Computed values

- cubic SnNb (space group #198): LDA density of states within about 0.2 eV of the Fermi energy 0.522 states/eV per atom
- trigonal CrTa<sub>5</sub> (space group #164): HSE06 cell volume per atom 17.1 Å^3/atom